Calculated properties

harmonic phonons in HSE06 (as a correction to r²SCAN's) gives Li<sub>2</sub>O<sub>2</sub> (P-62m, No. 189) (element: Li) a root-mean-square displacement of Li along one axis at 0 K by HSE06 of 0.0834 Å and a root-mean-square displacement of Li along one axis at 298 K by HSE06 of 0.111 Å.